Computed values

Calculations on AgPd₂AuSn₂(10-10) surface (space group P-3m1) (12.1 Å thick layer) with DFT-LDA (remark: doubtful: it includes the strain energy of another functional's geometry) yield a specific surface energy of 1.30 J m⁻².
Calculations on Cs₂LiVS₄(100) surface (space group Fddd) (5.8 Å thick layer) with GGA-PBEsol yield an average nearest-neighbor distance of 2.463 angstrom, a film thickness measured between the outermost atomic centers of 7.177 angstrom and a min. internuclear distance of 2.072 angstrom.
Calculations on a neutral aluminum vacancy (V_{Al}) (site 1 of 6) in Al₆N₅P (space group Cm) (36 atoms per supercell) with GGA-PBEsol yield a net spin magnetisation per cell of 1 μ_B and a max. atomic spin moment m_s of 0.646 μ_B.
Calculations on ordered In₀.₂₅Al₀.₇₅As(010) surface (space group Cm) (4.1 Å thick layer) with HSE06@PBE yield an electron affinity of 3.45 eV.
Calculations on ordered NiGe₀.₅Si₀.₅(010) surface (space group Pmc2₁) (5.6 Å thick layer) with DFT-LDA yield a specific surface energy of 2.35 J m⁻².
Calculations on ordered LiCl₀.₆Br₀.₄ (space group R-3m) with DFT-LDA yield a θ_D from elastic constants of 371.8 K.
Calculations on Li₂ClF(110) surface (space group P4/mmm) (11.8 Å thick layer) with AM05 (remark: doubtful: the cells may differ in a second way, such as a distortion that only some of them made, so their differences needn't come from the stated change) yield a theoretical VBM–CBM gap of 6.77 eV.
Calculations on AuGaS₂ (space group R3m) with PBE+D3(BJ) (remark: doubtful) yield a mean Fermi speed of 3.245 10⁵ m/s.
Calculations on Pb substituting for Bi (site 3 of 4) in Bi4I3Br (space group Cm) (1 in 12) with r2SCAN+rVV10 (remark: doubtful) yield a net spin magnetisation per cell of 0.500 μ_B and a max. atomic spin moment m_s of 0.187 μ_B.
Calculations on a 2D slab of GeIn₂Te₄ with GGA-PBEsol yield a work function Φ of 5.14 eV.
With SevenNet-l3i5 (machine-learned potential), we obtain for LaY (space group P-6m2) (remark: without LO-TO splitting) a top zone-centre optical mode of 82 cm⁻¹.
Calculations on GaSb (gallium antimonide) (space group I-4m2) with PBE+D3 yield an electronic density of states near the Fermi level (within about 0.4 eV) of 0.410 states/eV per atom.